Simulation summary

The reaction SiMe3(NMe2) → SiMe3* + NMe2* (SiMe3(NMe2) = (dimethylamino)trimethylsilane) on bare Cu(100) surface (1.01 nm² cell) was studied in r2SCAN+rVV10, where its Bader charge of the reacting Cu atom at the transition state equals 0.05 e, its Bader charge of the reacting Si atom at the transition state equals 2.46 e and its Bader charge of the reacting N atom at the transition state equals -1.16 e.